Calculated properties

the reaction N2* → 2 N* on Ru(0001) was studied in optB88-vdW//rev-vdW-DF2 (remark: the same calculation in rev-vdW-DF2 missed its lab check), where its ETS − EIS, with the adsorbed reactant as initial state equals 1.55 eV and its transition-state energy referenced to the vapour-phase reactant equals 0.82 eV.

Within r2SCAN+rVV10//rev-vdW-DF2, H atom transfer from adsorbed CH2OH to the Si-terminated CoSi2(111) surface, leaving HCHO* (remark: the same calculation in rev-vdW-DF2 missed its lab check) is found to have an ETS − EIS, with the adsorbed reactant as initial state of 0.73 eV.

the reaction WO(Cp)* → WO* + (Cp)* on W(110) was studied in r2SCAN+rVV10//rev-vdW-DF2 (remark: the same calculation in rev-vdW-DF2 missed its lab check), where its ETS − EIS, with the adsorbed reactant as initial state equals 0.91 eV.

the surface reaction MoOBr2(ads) → MoBr2(ads) + O(ads) on the Mo/N-terminated (001) plane of β-Mo2N was studied in RPBE//rev-vdW-DF2, where its ETS − EIS, with the adsorbed reactant as initial state equals 0.78 eV.

the reaction SiClF2* → SiClF* + F* on Si-terminated TaSi2(10-12) was studied in r2SCAN+rVV10//rev-vdW-DF2 (remark: the same calculation in rev-vdW-DF2 missed its lab check; the top lies below the separated reactants or products), where its ETS − EIS, with the adsorbed reactant as initial state equals 0.23 eV.

Within r2SCAN+rVV10//rev-vdW-DF2, the reaction Si3H8* → SiH3SiH2* + SiH3* on Si-terminated hexagonal MoSi2(10-11) (remark: the same calculation in rev-vdW-DF2 missed its lab check; a lower path, on which other bonds change too, may exist; further bonds break past the saddle) is found to have an ETS − EIS, with the adsorbed reactant as initial state of 1.08 eV and a transition-state energy referenced to the vapour-phase reactant of 0.60 eV.

the surface reaction SiI2CH3_ads → CH3_ads + SiI2_ads over Mo(110) was studied in RPBE//rev-vdW-DF2 (remark: a reactant or product has no intact minimum; further bonds break past the saddle), where its ETS − EIS, with the adsorbed reactant as initial state equals 1.25 eV.

the loss of one H atom from adsorbed CH3C to the Ni/Si-terminated NiSi(111) surface, leaving CH2C* and H* was studied in RPBE//rev-vdW-DF2, where its ETS − EIS, with the adsorbed reactant as initial state equals 1.04 eV.

Within RPBE//rev-vdW-DF2, the surface reaction cyclo[C(CH3)CH2CH2CH2CH2](ads) → cyclo[C(CH3)CH2CH2CH2CH](ads) + H(ads) on Al3Sc(111) with mixed Al/Sc termination is found to have an ETS − EIS, with the adsorbed reactant as initial state of 0.49 eV.

Within r2SCAN+rVV10//rev-vdW-DF2, the reaction AlH(Me-amd)* → Al(Me-amd)* + H* on Co(0001) (Me-amd: N,N'-dimethylacetamidinate) (remark: the same calculation in rev-vdW-DF2 missed its lab check) is found to have an ETS − EIS, with the adsorbed reactant as initial state of 0.72 eV.

the reaction CH3N* → CH2N* + H* on Al/Ni-terminated NiAl(110) was studied in RPBE//rev-vdW-DF2, where its ETS − EIS, with the adsorbed reactant as initial state equals 1.11 eV.

*AlHCl → *AlH + *Cl on theta-CuAl2(001) (Al-terminated) was studied in r2SCAN+rVV10//rev-vdW-DF2 (remark: the same calculation in rev-vdW-DF2 missed its lab check), where its ETS − EIS, with the adsorbed reactant as initial state equals 0.53 eV.

the reaction Ta(NH)Br3* → Ta(HBr)NBr2* on N-terminated ε-TaN(10-11) was studied in rev-vdW-DF2 (remark: this method missed its lab check; only an estimate, as no saddle converged), where its ETS − EIS, with the adsorbed reactant as initial state equals 2.24 eV.

NH3* → NH2* + H* on Ir(111) at a MeCp precoverage of 1.2 nm⁻² (1.61 nm² cell) was studied in r2SCAN+rVV10//rev-vdW-DF2 (remark: the same calculation in rev-vdW-DF2 missed its lab check on clean surfaces' barriers), where its ETS − EIS, with the adsorbed reactant as initial state equals 1.33 eV and its reverse activation energy relative to the separately adsorbed products equals 1.02 eV.

cleavage of Al(CH3)3Cl* into Al(CH3)2Cl* and CH3* on γ-TiAl(110) terminated by Al was studied in optB88-vdW//rev-vdW-DF2 (remark: the same calculation in rev-vdW-DF2 missed its lab check), where its ETS − EIS, with the adsorbed reactant as initial state equals 0.30 eV.

the reaction Co(tmeda)Cl2* → CoCl2* + tmeda* on Al/Co-terminated CoAl(110) (tmeda: tetramethylethylenediamine) was studied in r2SCAN+rVV10//rev-vdW-DF2 (remark: the same calculation in rev-vdW-DF2 missed its lab check; the energy of spin polarization is rev-vdW-DF2's; may be off by tenths of an eV, from the treatment of spin; may be too high, as its change with spin is borrowed; only an estimate, as no saddle converged; the slab's lower magnetic state isn't used), where its ETS − EIS, with the adsorbed reactant as initial state equals 0.88 eV.